First-principles data

ZrMn6Ge6 (P6/mmm) by r²SCAN (remark: metallic, and in good metals electrons carry most of the heat) => bulk over shear modulus 1.41, longitudinal sound speed 6.03 km/s, transverse sound speed 3.64 km/s, mean sound speed 4.02 km/s, Debye temperature 495 K, minimum lattice thermal conductivity 1.3 W/(m K)
K4HfO4 (P-1, no. 2) by r2SCAN shifted to the HSE06 gap => refractive index at long wavelengths 1.64, electronic permittivity 2.70, refractive index at 589 nm 1.67, birefringence at long wavelengths 0.011, birefringence at 589 nm 0.011, Abbe number 40
TiVMnFe (F-43m, no. 216) by r²SCAN => states at the Fermi level 0.59 per eV per atom
Pr6Mg23C (Fm-3m) by r²SCAN => permittivity at 633 nm (ε1) -9.4, permittivity at 633 nm (ε2) 24
Ga4Al3 (C2/m, no. 12) by r²SCAN => resistivity times mean free path along worst axis 8.43 ×10⁻¹⁶ Ω m²
PdAg2 (C2/m, no. 12) by r²SCAN => permittivity at 633 nm (ε1) -7.1, permittivity at 633 nm (ε2) 15
Ag5SeO6 (C2/m, no. 12) by r²SCAN => nearest neighbours (Se–O) 1.80 Å, nearest neighbours (Ag–O) 2.24 Å
CsBa2Co2F11 (I-4m2, no. 119) by HSE06 => calculated band gap 4.14 eV
Rb2NaMnO4 (P21/m) by r2SCAN+U => elastic constant (C46) -2.8 GPa
NaPuCl6 (P-31m, no. 162) by r2SCAN+rVV10 => formation energy -1.81 eV/atom
SrLaAgSe3 (Pnma, no. 62) by r2SCAN+rVV10 => energy above hull 16 meV/atom, cohesive energy 4.71 eV/atom, density 5.79 g/cm³
Ti3PdO (I4/mcm) by r²SCAN => elastic constant (C11) 283 GPa, elastic constant (C12) 136 GPa, elastic constant (C13) 130 GPa, elastic constant (C33) 228 GPa, elastic constant (C44) 39.1 GPa, elastic constant (C66) 95.8 GPa
Hf3O3N2 (Cm) by r²SCAN => bulk modulus 195 GPa
BaSr2O3 (P-3m1, no. 164) by GW (G0W0@r2SCAN) => calculated least direct gap 4.84 eV, quasiparticle weight at valence top 0.75, quasiparticle weight at conduction bottom 0.84, calculated band gap with spin-orbit coupling 4.81 eV, calculated least direct gap with spin-orbit coupling 4.81 eV
TiPdZn (I4mm, no. 107) by r²SCAN (remark: metallic, and in good metals electrons carry most of the heat) => bulk over shear modulus 3.72, longitudinal sound speed 4.97 km/s, transverse sound speed 2.21 km/s, mean sound speed 2.50 km/s, Debye temperature 302 K, minimum lattice thermal conductivity 0.86 W/(m K)
Pd5AgAs2 (Immm, no. 71) by r²SCAN => colour CIELAB (L*) 80, colour CIELAB (a*) 2, colour CIELAB (b*) 11, colour CIELAB (C*) 11
magnesium trifluoromethanesulfonate (MgC2S2O6F6) (R-3, no. 148) by GW (G0W0@r2SCAN) => calculated least direct gap 11.39 eV, quasiparticle weight at valence top 0.82, quasiparticle weight at conduction bottom 0.88
TlSmMo2O8 (P4/nnc) by r²SCAN => formation energy -2.44 eV/atom
BaAuAs2 (Cmcm, no. 63) by r2SCAN+rVV10 => resistivity times mean free path along worst axis 90.2 ×10⁻¹⁶ Ω m²
Sc5Al2As (I4/mcm, no. 140) by r²SCAN => reflectance (450 nm) 45 %, reflectance (550 nm) 47 %, reflectance (633 nm) 53 %, reflectance (650 nm) 54 %
CaMg5Au6 (P2/m, no. 10) by r²SCAN => interband ε2 (3 eV) 2.6, interband ε2 (5 eV) 3.4
Y12GaAl7 (I4/mcm, no. 140) by r²SCAN => volume 26.4 Å³/atom
BaCuGe (Pnma, no. 62) by r²SCAN => field gradient Vzz (Ba) -7.06 ×10²¹ V/m², field gradient's asymmetry (Ba) 0.60, quadrupole coupling size (Ba) 40.3 MHz, highest NQR line (Ba) 21.3 MHz, field gradient Vzz (Cu) 2.69 ×10²¹ V/m², field gradient's asymmetry (Cu) 1
Tl2Ag2PuSe4 (C2/m, no. 12) by r2SCAN+rVV10 => shear modulus 16.3 GPa, Young's modulus 43.2 GPa, Poisson ratio 0.33, density 8.38 g/cm³, hydrostatic bulk modulus 41.6 GPa, universal anisotropy index 0.18